First-principles data

Compound & Symmetry & Theory & Result \\
\hline
C₅H₅BF₄KNO & Pbcm, no. 57 & r2SCAN+rVV10 & electron density of states mass 18 m_e; effective density of conduction states at 300 K 1.9e+21 per cm³; distance to the next conduction band 0.00 eV; hole mass 3.9 m_e; hole density of states mass 5.5 m_e; effective density of valence states at 300 K 3.3e+20 per cm³ \\
Tl2ZnSnTe4 & I-42m & r2SCAN+rVV10 & electron density of states mass 0.48 m_e; effective density of conduction states at 300 K 8.2e+18 per cm³; distance to the next conduction band 1.39 eV; hole mass 0.44 m_e; hole density of states mass 0.61 m_e; effective density of valence states at 300 K 1.2e+19 per cm³ \\
Rb3KMg2Cl8 & P-3m1 & r2SCAN+rVV10 & electron density of states mass 0.45 m_e; effective density of conduction states at 300 K 7.6e+18 per cm³; distance to the next conduction band 1.79 eV; hole mass 30 m_e; hole density of states mass 20 m_e; effective density of valence states at 300 K 2.3e+21 per cm³ \\
ZrNa₂RbF₈ & P2/m, no. 10 & DFT (r2SCAN) & electron density of states mass 15 m_e; effective density of conduction states at 300 K 1.4e+21 per cm³; distance to the next conduction band of its spin 4.86 eV; hole density of states mass 24 m_e; effective density of valence states at 300 K 2.9e+21 per cm³; distance to the next valence band of its spin 0.16 eV \\
CuLiCs₂Cl₄ & Fddd, no. 70 & r2SCAN+rVV10 & electron density of states mass 0.41 m_e; effective density of conduction states at 300 K 6.6e+18 per cm³; distance to the next conduction band 0.94 eV; hole mass 9.1 m_e; hole density of states mass 11 m_e; effective density of valence states at 300 K 9.7e+20 per cm³ \\
Li4CdO3 & R-3m & DFT (r2SCAN) & electron density of states mass 0.62 m_e; effective density of conduction states at 300 K 1.2e+19 per cm³; distance to the next conduction band 3.24 eV; hole mass 2.1 m_e; hole density of states mass 4.6 m_e; effective density of valence states at 300 K 2.5e+20 per cm³ \\
MnP4O12 & C2/c & r2SCAN+U & electron density of states mass 4.8 m_e; effective density of conduction states at 300 K 2.6e+20 per cm³; distance to the next conduction band of its spin 0.40 eV; hole mass 7.5 m_e; hole density of states mass 13 m_e; effective density of valence states at 300 K 1.2e+21 per cm³ \\
CdTlKBr₆ & P312, no. 149 & r2SCAN+rVV10 & electron density of states mass 0.64 m_e; effective density of conduction states at 300 K 1.3e+19 per cm³; distance to the next conduction band 2.35 eV; hole mass 4.2 m_e; hole density of states mass 13 m_e; effective density of valence states at 300 K 1.2e+21 per cm³ \\
Ce₂SeF₄ & R3̄m, no. 166 & r2SCAN+U & electron density of states mass 41 m_e; effective density of conduction states at 300 K 6.7e+21 per cm³; distance to the next conduction band of its spin 0.01 eV; hole density of states mass 42 m_e; effective density of valence states at 300 K 6.9e+21 per cm³; distance to the next valence band of its spin 0.63 eV \\
C₅H₁₀N₁₀O₂ & P1̄, no. 2 & r2SCAN+rVV10 & electron density of states mass 8.9 m_e; effective density of conduction states at 300 K 6.6e+20 per cm³; distance to the next conduction band 0.04 eV; hole mass 15 m_e; hole density of states mass 7.2 m_e; effective density of valence states at 300 K 4.9e+20 per cm³ \\
CrRbIO₆ & C2, no. 5 & DFT (r2SCAN) & electron density of states mass 26 m_e; effective density of conduction states at 300 K 3.3e+21 per cm³; distance to the next conduction band of its spin 1.02 eV; hole mass 10 m_e; hole density of states mass 11 m_e; effective density of valence states at 300 K 8.8e+20 per cm³ \\
CoNi₂TeO₆ & R3, no. 146 & r2SCAN+U & electron density of states mass 0.40 m_e; effective density of conduction states at 300 K 6.4e+18 per cm³; distance to the next conduction band of its spin 0.96 eV; hole mass 6.2 m_e; hole density of states mass 19 m_e; effective density of valence states at 300 K 2.1e+21 per cm³ \\
Ca₃Na₃IO₈ & R3̄m, no. 166 & DFT (r2SCAN) & electron density of states mass 0.55 m_e; effective density of conduction states at 300 K 1e+19 per cm³; distance to the next conduction band 3.95 eV; hole mass 3.8 m_e; hole density of states mass 6.6 m_e; effective density of valence states at 300 K 4.2e+20 per cm³ \\
PuMgCsTe₃ & Cmcm, no. 63 & r2SCAN+rVV10 & electron density of states mass 4.7 m_e; effective density of conduction states at 300 K 2.5e+20 per cm³; distance to the next conduction band of its spin 0.02 eV; distance to the conduction bottom of the other spin 1.49 eV; hole mass 0.71 m_e; hole density of states mass 0.77 m_e \\
SmKS₂ & R3̄m, no. 166 & r2SCAN+rVV10 & electron density of states mass 1.4 m_e; effective density of conduction states at 300 K 4.1e+19 per cm³; distance to the next conduction band 2.54 eV; hole mass 0.88 m_e; hole density of states mass 1.7 m_e; effective density of valence states at 300 K 5.5e+19 per cm³ \\
LiInC₂N₄ & Pbcn, no. 60 & DFT (r2SCAN) & electron density of states mass 3.2 m_e; effective density of conduction states at 300 K 1.5e+20 per cm³; distance to the next conduction band 0.00 eV; hole mass 1.5 m_e; hole density of states mass 7.3 m_e; effective density of valence states at 300 K 4.9e+20 per cm³ \\
C₁₃H₁₄N₄O₅ & P1̄, no. 2 & r2SCAN+rVV10 & electron density of states mass 15 m_e; effective density of conduction states at 300 K 1.5e+21 per cm³; distance to the next conduction band 0.00 eV; hole mass 16 m_e; hole density of states mass 13 m_e; effective density of valence states at 300 K 1.1e+21 per cm³ \\
CuAl₂P₄O₁₄ & P2₁/c, no. 14 & DFT (r2SCAN) & electron density of states mass 18 m_e; effective density of conduction states at 300 K 1.9e+21 per cm³; distance to the next conduction band of its spin 3.80 eV; hole mass 9.1 m_e; hole density of states mass 6.6 m_e; effective density of valence states at 300 K 4.3e+20 per cm³ \\
Cs3Cd2Cl4F3 & Imm2 & r2SCAN+rVV10 & electron density of states mass 0.49 m_e; effective density of conduction states at 300 K 8.5e+18 per cm³; distance to the next conduction band 0.85 eV; hole mass 1.8 m_e; hole density of states mass 3.5 m_e; effective density of valence states at 300 K 1.6e+20 per cm³ \\
RbK₃Se₂O₈ & P3̄m1, no. 164 & DFT (r2SCAN) & electron density of states mass 0.53 m_e; effective density of conduction states at 300 K 9.8e+18 per cm³; distance to the next conduction band 1.39 eV; hole mass 13 m_e; hole density of states mass 15 m_e; effective density of valence states at 300 K 1.5e+21 per cm³ \\
TiInK₂I₆ & P1, no. 1 & r2SCAN+U+rVV10 & electron density of states mass 5.8 m_e; effective density of conduction states at 300 K 3.5e+20 per cm³; distance to the next conduction band of its spin 0.09 eV; hole mass 2.0 m_e; hole density of states mass 3.0 m_e; effective density of valence states at 300 K 1.3e+20 per cm³ \\
Tl₄As₂O₇ & P3̄m1, no. 164 & DFT (r2SCAN) & electron density of states mass 0.72 m_e; effective density of conduction states at 300 K 1.5e+19 per cm³; distance to the next conduction band 1.43 eV; hole mass 1.4 m_e; hole density of states mass 5.0 m_e; effective density of valence states at 300 K 2.8e+20 per cm³ \\
RbInPu2Br8 & P2/m & r2SCAN+rVV10 & electron density of states mass 17 m_e; effective density of conduction states at 300 K 1.8e+21 per cm³; distance to the next conduction band of its spin 0.00 eV; hole density of states mass 27 m_e; effective density of valence states at 300 K 3.6e+21 per cm³; distance to the next valence band of its spin 0.00 eV \\
C₁₂H₁₁N₅O & P2₁, no. 4 & r2SCAN+rVV10 & electron density of states mass 17 m_e; effective density of conduction states at 300 K 1.7e+21 per cm³; distance to the next conduction band 0.00 eV; hole mass 6.2 m_e; hole density of states mass 11 m_e; effective density of valence states at 300 K 9.3e+20 per cm³ \\